We ran mBJ on F_O (site 2 of 3) in BaSrHf2O6 in Imm2, no. 44 (4.17% F doping) and found that its calculated largest E_g near the Fermi energy is 5.338 eV and its calculated occupied-unoccupied gap is 0.000 eV.

When HfPtGe2 (100) in Pmn21, no. 31 (7.7 Å thick) is calculated with PBE, the work function is 4.35 eV.

When the (100) surface of B3NP2 in Imm2 (9.0 Å film) is calculated with r2SCAN, the mean nearest-neighbour (NN) spacing is 1.668 Å, the separation of the film's two opposite outermost atomic planes is 7.876 Å and the shortest interatomic distance d_min is 1.450 Å.

When ordered Mg0.5Zn0.5O (11-20) in R-3m, no. 166 (6.0 Å thick) is calculated with PBEsol, the calculated band-gap energy is 1.06 eV. Measurements on Mg0.5Zn0.5O (alloy) find a band gap of 4.5 eV (film).

We ran HSE06@PBE on potassium bismuthate (11-20) in R-3c, no. 167 (6.0 Å thick) and found that its calculated min. direct gap is 1.267 eV.

We ran PBE on a (100)-oriented slab of CoFe (around 8 angstroms thick, outermost iron swapped out for platinum) (remark: doubtful) and found that its spin polarization near E_F is -63.18 %.

When Vac_O[0] (site 2 of 6) in Cd2SeSO8 in Pm, no. 6 (24-site supercell, all Δμ = 0 relative to the elemental phases) is calculated with PBE, the energy of formation is 0.92 eV.

When Ge_Bi in Na3BiO4 in P2/c, no. 13 (sublattice concentration 1/4) is calculated with PET-OMat-S (machine-learned potential), the ΔE_sub is -0.64 eV.

We ran PW91 on B_C in soda ash in C2/m, no. 12 (25% B doping) and found that its total spin moment per cell is 0.981 μ_B and its highest spin moment of any atom is 0.195 μ_B.

When Zr2NbCN2 in Imm2 is calculated with PBEsol, the density of states within about 0.4 eV of the Fermi energy is 0.333 states/eV per atom.

When a (11-20)-oriented slab of dicalcium nitride (around 9 Å in thickness) is calculated with rVV10, the work function is 2.64 eV.

When zinc telluride (10-10) in P63mc, no. 186 (11.1 Å thick) is calculated with PBEsol, the γ_surf is 0.39 J/m². Experimentally, ZnTe (F-43m) has a surface energy of 0.56 J/m² ((110) face, fracture energy, fracture experiments).

We ran PET-MAD-S 1.6 (machine-learned potential) on Ga_Ge in GeSi2 in P-3m1, no. 164 (sublattice concentration 1/8) and found that its ΔE_sub is 0.11 eV.

When Vac_Hf[0] in ordered Hf0.5Zr0.5O2 in P-4m2, no. 115 (24-site supercell, all Δμ = 0 relative to the elemental phases) is calculated with PET-OMat-S (machine-learned potential), the energy of formation is 16.34 eV.

When a 2D slab of ordered InTe0.5Se0.5 in P63mc, no. 186 (2L) is calculated with r²SCAN+D3(BJ), the cleaving energy is 0.25 J/m².

We ran PW91 on Ga_i[0] in ordered Ga0.5Al0.5N in P3m1, no. 156 (36-site supercell) (remark: doubtful: the moment doesn't fit the electron count, so bands are partly filled on this k-mesh) and found that its total spin moment per cell is 0.512 μ_B and its highest spin moment of any atom is 0.070 μ_B.

We ran PET-OMat-S (machine-learned potential) on L10 NiFe (110) in P4/mmm, no. 123 (10.5 Å thick) and found that its γ_surf is 2.49 J/m².

We ran r²SCAN+rVV10 on Heusler MnCo2Sb (110) in Fm-3m, no. 225 (6.3 Å thick) (remark: doubtful: it includes the strain energy of another functional's geometry) and found that its γ_surf is 2.00 J/m².

We ran PET-OMat-S (machine-learned potential) on TiPdSi2 in P21/m, no. 11 and found that its G_H is 41.49 GPa and its Hill Young's modulus E_H is 113.1 GPa.

We ran WC on NaSnBi2 in P4/mmm, no. 123 (remark: doubtful: the cell and its end members may not have kept one structure) and found that its energy relative to the composition-weighted average of NaSn3 and NaBi3 in their Pm-3m forms is -9.458 meV atom⁻¹.

When Pb4SnS4Se in I4mm, no. 107 is calculated with PET-MAD-S 1.6 (machine-learned potential) (remark: without LO-TO splitting), the ω_max(Γ) is 235 cm-1.

When NbSiC2 (10-10) in P63mc, no. 186 (11.0 Å thick) is calculated with PBEsol, the density of states within about 0.2 eV of the Fermi energy is 0.273 states/eV per atom.

We ran HSEsol on the (010) surface of InAl2As3 in Imm2 (12.4 Å film) and found that its calculated min. direct gap is 1.887 eV.

When AuBi2 (111) in Fm-3m, no. 225 (12.3 Å thick) is calculated with PBE, the γ_surf is 0.42 J/m².